Simulation summary

hydroxylated α-cristobalite SiO2(101) (single silanols, 4.9 OH/nm²), reaction O-Zr(MeCp)2(OMe)* + H2O → O-Zr(MeCp)2(OH)* + MeOH (co-reactant's ligand exchange; following O-H* + Zr(MeCp)2Me(OMe) → O-Zr(MeCp)2(OMe)* + CH4; the grafted Zr is bonded to one O of the surface), lateral cell size 1.63 nm² by transition-state theory on r²SCAN+rVV10 (remark: this method missed its lab check on barriers; a higher saddle may lie on the way) => common logarithm of the rate coefficient in s⁻¹ for reaction from the adsorbed state at T = 300 °C 5.9, common logarithm of the rate coefficient in s⁻¹ for reaction from the adsorbed state at T = 400 °C 6.8
hydroxylated α-Al2O3(0001) with 15.3 bridging OH per nm², reaction O-H* + Ti(C5Me5)(OMe)3 → O-Ti(C5Me5)(OMe)2* + MeOH (first ligand exchange), lateral cell size 1.37 nm² by transition-state theory on rev-vdW-DF2//r²SCAN+rVV10 (remark: r2SCAN+rVV10 missed its lab check on barriers) => common logarithm of the rate coefficient in s⁻¹ for reaction from the adsorbed state at T = 100 °C -2.9, common logarithm of the rate coefficient in s⁻¹ for reaction from the adsorbed state at T = 200 °C 0.3, common logarithm of the rate coefficient in s⁻¹ for reaction from the adsorbed state at T = 300 °C 2.5, common logarithm of the rate coefficient in s⁻¹ for reaction from the adsorbed state at T = 400 °C 4.0
hydroxylated rutile SnO2 (110) surface with terminal and bridging OH densities of 4.7 and 4.7 nm⁻² respectively, reaction O-H* + O-SnCl3* → (O)2SnCl2* + HCl (later ligand exchange; following O-H* + SnCl4 → O-SnCl3* + HCl; the grafted Sn is bonded to one O and one OH of the surface), lateral cell area of 1.29 nm² by transition-state theory on r²SCAN+rVV10 (remark: this method missed its lab check on barriers; sensitive to the slab's thickness; the products lie above the transition state) => common logarithm of the reaction rate constant over the barrier (s⁻¹) at T = 100 °C 0.7, common logarithm of the reaction rate constant over the barrier (s⁻¹) at T = 200 °C 3.2, common logarithm of the reaction rate constant over the barrier (s⁻¹) at T = 300 °C 4.8, common logarithm of the reaction rate constant over the barrier (s⁻¹) at T = 400 °C 6.0
β-Ga2O3(010) (clean surface), etch step Cl2(g) → Cl (on 1 O) + Cl (on 2 Ga), with the surface's O-Ga formed (Cl2 breaking its Cl-Cl bond), 1.37 nm² slab model by transition-state theory on r²SCAN+rVV10 (remark: not checked against measurements; the surface is metastable, as it has a lower form) => common logarithm of the rate coefficient in s⁻¹ for crossing the barrier from the adsorbed state at 25 °C 10.9, common logarithm of the rate coefficient in s⁻¹ for crossing the barrier from the adsorbed state at 250 °C 11.4, common logarithm of the rate coefficient in s⁻¹ for crossing the barrier from the adsorbed state at 600 °C 11.6
clean copper (111) surface, reaction SiH3(NiPr2) → SiH3* + NiPr2* (dissociative adsorption), lateral cell area of 0.88 nm² by transition-state theory on r²SCAN+rVV10 (remark: this method missed its lab check on barriers) => log10 of the rate coefficient in s⁻¹ for crossing the barrier out of the adsorbed state at 100 °C -3.4, log10 of the rate coefficient in s⁻¹ for crossing the barrier out of the adsorbed state at 200 °C 0.1, log10 of the rate coefficient in s⁻¹ for crossing the barrier out of the adsorbed state at 300 °C 2.4, log10 of the rate coefficient in s⁻¹ for crossing the barrier out of the adsorbed state at 400 °C 4.0
(100) face of ZnCl2 in the δ phase, ligand transfer Cl* + Hacac → acac* + HCl, which hands acac to a top Zn atom (originally bonded to 4 Cl), A = 1.82 nm² per surface cell by transition-state theory on rev-vdW-DF2//r²SCAN+rVV10 (remark: r2SCAN+rVV10 missed its lab check on barriers; a lower path may exist; the products lie above the transition state) => log10 of the unimolecular rate constant in s⁻¹ at 150 °C, adsorbed state to transition state -2.5, log10 of the unimolecular rate constant in s⁻¹ at 250 °C, adsorbed state to transition state 0.5, log10 of the unimolecular rate constant in s⁻¹ at 350 °C, adsorbed state to transition state 2.6
β-phase Si3N4(0001) at coverages of 6.0 NH2 nm⁻² and 6.0 NH nm⁻², reaction Al-N-H* + AlCl3 → Al-N-AlCl2* + HCl (next cycle's ligand exchange; following N-H* + AlMe3 → N-AlMe2* + CH4 and then N-AlMe2* + NH3 → N-AlMe(NH2)* + CH4 and then N-AlMe(NH2)* + NH3 → N-Al(NH2)2* + CH4; the grafted Al is bonded to one N and two NH2 of the surface), lateral cell size 1.50 nm² by transition-state theory on r²SCAN+rVV10 (remark: this method missed its lab check on barriers; the products lie above the transition state) => common logarithm of the rate coefficient in s⁻¹ for reaction from the adsorbed state at T = 100 °C 1.5, common logarithm of the rate coefficient in s⁻¹ for reaction from the adsorbed state at T = 200 °C 3.8, common logarithm of the rate coefficient in s⁻¹ for reaction from the adsorbed state at T = 300 °C 5.3, common logarithm of the rate coefficient in s⁻¹ for reaction from the adsorbed state at T = 400 °C 6.3
hydrogen-terminated InN(0001) surface, reaction H2O(g) + H* → OH* + H2(g) (exchange with a surface group; the molecule's H atom bonds to the surface group's H atom, and the rest of the molecule stays on the surface) at a surface In atom, 0.75 ML H coverage, 1.30 nm² surface cell by transition-state theory on r²SCAN+rVV10 (remark: not checked against measurements) => log10 of the rate coefficient in s⁻¹ for crossing the barrier out of the adsorbed state at 400 °C 8.3, log10 of the rate coefficient in s⁻¹ for crossing the barrier out of the adsorbed state at 550 °C 9.2, log10 of the rate coefficient in s⁻¹ for crossing the barrier out of the adsorbed state at 700 °C 9.8
adsorbate-free Y2O3(111) (bixbyite), ligand transfer O* + BF3 → O-BF2* + F*, which hands F to a top Y atom (originally bonded to 5 O), A = 1.94 nm² per surface cell by transition-state theory on RPBE//r²SCAN+rVV10 (remark: not checked against measurements; the ligand ends on another atom) => log10 of the unimolecular rate constant in s⁻¹ at 150 °C, adsorbed state to transition state 8.9, log10 of the unimolecular rate constant in s⁻¹ at 250 °C, adsorbed state to transition state 9.8, log10 of the unimolecular rate constant in s⁻¹ at 350 °C, adsorbed state to transition state 10.5
clean (0001) face of AlN in the (2×2) aluminum-adatom phase, reaction B(C2H5)3(g) → B(C2H5)2* + C2H5* (dissociative adsorption; B(C2H5)2 goes to the Al adatom and C2H5 to the Al rest atom) at an adatom and the nearest rest atom (bare Al and bare Al), lateral cell size 1.00 nm² by transition-state theory on HSE06-D3(BJ)//r²SCAN+rVV10 (remark: r2SCAN+rVV10 missed its lab check on barriers) => common logarithm of the rate coefficient in s⁻¹ for reaction from the adsorbed state at T = 1100 °C 10.8, common logarithm of the rate coefficient in s⁻¹ for reaction from the adsorbed state at T = 1350 °C 11.2, common logarithm of the rate coefficient in s⁻¹ for reaction from the adsorbed state at T = 1600 °C 11.5
(2×1) dimer reconstruction of silicon (100) bearing one chemisorbed hydrogen atom on each dimer atom, reaction Si-H* + AlH3(NMe3) → Si-AlH2(NMe3)* + H2 (ligand exchange on a hydrogen-ended surface), lateral cell size 1.18 nm² by transition-state theory on r²SCAN+rVV10 (remark: not checked against measurements) => common logarithm of the rate coefficient in s⁻¹ for reaction from the adsorbed state at T = 100 °C -2.6, common logarithm of the rate coefficient in s⁻¹ for reaction from the adsorbed state at T = 200 °C 0.6, common logarithm of the rate coefficient in s⁻¹ for reaction from the adsorbed state at T = 300 °C 2.8, common logarithm of the rate coefficient in s⁻¹ for reaction from the adsorbed state at T = 400 °C 4.3
2×1-reconstructed Ge(001), otherwise Cl-terminated, reaction Si3H8(g) → Si2H5* + SiH3* (dissociative adsorption) at the two atoms of one dimer (bare Ge and bare Ge), lateral cell area of 2.56 nm² by transition-state theory on r²SCAN+rVV10 (remark: this method missed its lab check on barriers; one fragment hasn't reached its own site) => log10 of the rate coefficient in s⁻¹ for crossing the barrier out of the adsorbed state at 300 °C 7.6, log10 of the rate coefficient in s⁻¹ for crossing the barrier out of the adsorbed state at 400 °C 8.2, log10 of the rate coefficient in s⁻¹ for crossing the barrier out of the adsorbed state at 500 °C 8.7
otherwise clean GaAs(110), reaction Ga(C2H5)2* → GaC2H5* + H* + C2H4(g) (β-hydride elimination; the group's β H atom goes to a surface Ga atom that is three or more bonds from its site) at two bonded surface atoms (Ga-H and As-Ga(C2H5)2), 1.35 nm² cell by transition-state theory on r²SCAN+rVV10 (remark: not checked against measurements; the products lie above the transition state) => common logarithm of the reaction rate constant over the barrier (s⁻¹) at T = 400 °C 3.9, common logarithm of the reaction rate constant over the barrier (s⁻¹) at T = 550 °C 5.5, common logarithm of the reaction rate constant over the barrier (s⁻¹) at T = 700 °C 6.6
otherwise clean GaN(10-10), with one Mg atom in the nearest like top site that isn't bonded to the site, reaction H* + H* → H2(g) (recombinative desorption) at two bonded surface atoms (Ga-H and N-H), 1.32 nm² cell by transition-state theory on r²SCAN+rVV10 (remark: this method missed its lab check on barriers) => common logarithm of the reaction rate constant over the barrier (s⁻¹) at T = 700 °C 2.0, common logarithm of the reaction rate constant over the barrier (s⁻¹) at T = 900 °C 3.9, common logarithm of the reaction rate constant over the barrier (s⁻¹) at T = 1100 °C 5.4
α-AlF3(01-12) at its fivefold-coordinated site, ligand transfer F* + B(CH3)3 → CH3* + BF(CH3)2, which hands CH3 to a top Al atom (originally bonded to 5 F), A = 1.92 nm² per surface cell by transition-state theory on rev-vdW-DF2//r²SCAN+rVV10 (remark: r2SCAN+rVV10 missed its lab check on barriers; the products lie above the transition state) => log10 of the unimolecular rate constant in s⁻¹ at 150 °C, adsorbed state to transition state 4.9, log10 of the unimolecular rate constant in s⁻¹ at 250 °C, adsorbed state to transition state 6.3, log10 of the unimolecular rate constant in s⁻¹ at 350 °C, adsorbed state to transition state 7.3
otherwise clean AlAs(110), reaction H* + H* → H2(g) (recombinative desorption) at two top atoms that face each other across a trough (Al-H and As-H), 1.36 nm² cell by transition-state theory on RPBE//r²SCAN+rVV10 (remark: r2SCAN+rVV10 missed its lab check on barriers) => decadic logarithm of the unimolecular rate constant in s⁻¹ for barrier crossing at 400 °C 9.3, decadic logarithm of the unimolecular rate constant in s⁻¹ for barrier crossing at 550 °C 10.0, decadic logarithm of the unimolecular rate constant in s⁻¹ for barrier crossing at 700 °C 10.4
bare monoclinic WO3(001), reaction HfCl4 → HfCl3* + Cl* (dissociative adsorption), 1.08 nm² cell by transition-state theory on ωB97M-V//r²SCAN+rVV10 (remark: r2SCAN+rVV10 missed its lab check on barriers; the saddle may be that of another motion) => log10 of the rate coefficient in s⁻¹ for crossing the barrier out of the adsorbed state at 100 °C 6.1, log10 of the rate coefficient in s⁻¹ for crossing the barrier out of the adsorbed state at 200 °C 7.4, log10 of the rate coefficient in s⁻¹ for crossing the barrier out of the adsorbed state at 300 °C 8.2, log10 of the rate coefficient in s⁻¹ for crossing the barrier out of the adsorbed state at 400 °C 8.8
Mo(110) with 8.0 F per nm² on its terrace, etch step *MoF5 + *F → MoF6(g) (the Mo is an adatom, and takes F from the terrace), 1.12 nm² cell by transition-state theory on RPBE//r²SCAN+rVV10 (remark: not checked against measurements; a higher saddle may lie on the way; a lower path may exist; the products lie above the transition state; the saddle may be that of another motion) => log10(k [s⁻¹]) of the activated step at 25 °C -12.0, log10(k [s⁻¹]) of the activated step at 250 °C -1.7, log10(k [s⁻¹]) of the activated step at 600 °C 3.8
otherwise H-covered Ge(110), reaction F* + H* → HF(g) (recombinative desorption) at two top atoms that face each other across a trough (Ge-F and Sn-H), 1.36 nm² cell by transition-state theory on r²SCAN+rVV10 (remark: this method missed its lab check on barriers; the products lie above the transition state) => common logarithm of the reaction rate constant over the barrier (s⁻¹) at T = 300 °C 2.8, common logarithm of the reaction rate constant over the barrier (s⁻¹) at T = 400 °C 4.3, common logarithm of the reaction rate constant over the barrier (s⁻¹) at T = 500 °C 5.4
biaxially strained (−1.5%) clean Si(001)-(2×1), reaction Bi (adatom) + Si (top layer) → Bi (top layer) + Si (adatom) (an adatom's exchange into the top layer), lateral cell area of 2.29 nm² by transition-state theory on rev-vdW-DF2//r²SCAN+rVV10 (remark: not checked against measurements; a structure isn't fully relaxed; its electronic state is in doubt; may be too high, as neighbouring dimers tilt alike at a saddle) => common logarithm of the reaction rate constant over the barrier (s⁻¹) at T = 400 °C 4.6, common logarithm of the reaction rate constant over the barrier (s⁻¹) at T = 600 °C 6.6, common logarithm of the reaction rate constant over the barrier (s⁻¹) at T = 800 °C 7.8, common logarithm of the reaction rate constant over the barrier (s⁻¹) at T = 1000 °C 8.7
clean ZnO(10-10) surface (wurtzite, B4), reaction SiH2(NEt2)2 → SiH2(NEt2)* + NEt2* (dissociative adsorption), lateral cell area of 1.34 nm² by transition-state theory on HSE06-D3(BJ)//r²SCAN+rVV10 (remark: r2SCAN+rVV10 missed its lab check on barriers; a higher saddle may lie on the way; crowded by its periodic images; the saddle may be that of another motion) => log10 of the rate coefficient in s⁻¹ for crossing the barrier out of the adsorbed state at 100 °C -0.5, log10 of the rate coefficient in s⁻¹ for crossing the barrier out of the adsorbed state at 200 °C 2.4, log10 of the rate coefficient in s⁻¹ for crossing the barrier out of the adsorbed state at 300 °C 4.3, log10 of the rate coefficient in s⁻¹ for crossing the barrier out of the adsorbed state at 400 °C 5.6
hydroxylated monoclinic-phase HfO2(-111) at 2.3 terminal plus 2.3 bridging OH per nm², reaction O-H* + O-SiH2(NEt2)* → (O)2SiH2* + HNEt2 (later ligand exchange; following O-H* + SiH2(NEt2)2 → O-SiH2(NEt2)* + HNEt2; the grafted Si is bonded to one O of the surface), lateral cell size 1.31 nm² by transition-state theory on RPBE//r²SCAN+rVV10 (remark: r2SCAN+rVV10 missed its lab check on barriers; other bonds change too) => decadic logarithm of the unimolecular rate constant in s⁻¹ for barrier crossing at 100 °C 6.1, decadic logarithm of the unimolecular rate constant in s⁻¹ for barrier crossing at 200 °C 7.5, decadic logarithm of the unimolecular rate constant in s⁻¹ for barrier crossing at 300 °C 8.5, decadic logarithm of the unimolecular rate constant in s⁻¹ for barrier crossing at 400 °C 9.1
bare ZrO2(-111) in the monoclinic phase, reaction AlMe2(OiPr) → AlMe(OiPr)* + Me* (dissociative adsorption), lateral cell size 1.33 nm² by transition-state theory on rev-vdW-DF2//r²SCAN+rVV10 (remark: r2SCAN+rVV10 missed its lab check on barriers) => common logarithm of the rate coefficient in s⁻¹ for reaction from the adsorbed state at T = 100 °C 4.2, common logarithm of the rate coefficient in s⁻¹ for reaction from the adsorbed state at T = 200 °C 5.9, common logarithm of the rate coefficient in s⁻¹ for reaction from the adsorbed state at T = 300 °C 7.1, common logarithm of the rate coefficient in s⁻¹ for reaction from the adsorbed state at T = 400 °C 7.9
GaN(10-10), with one NH2 on each top Ga and one H on each top N, reaction N-H* + GaCl3 → N-GaCl2* + HCl (first ligand exchange), 0.99 nm² cell by transition-state theory on HSE06-D3(BJ)//r²SCAN+rVV10 (remark: r2SCAN+rVV10 missed its lab check on barriers; the products lie above the transition state) => common logarithm of the rate coefficient in s⁻¹ for reaction from the adsorbed state at T = 100 °C 2.2, common logarithm of the rate coefficient in s⁻¹ for reaction from the adsorbed state at T = 200 °C 4.3, common logarithm of the rate coefficient in s⁻¹ for reaction from the adsorbed state at T = 300 °C 5.7, common logarithm of the rate coefficient in s⁻¹ for reaction from the adsorbed state at T = 400 °C 6.6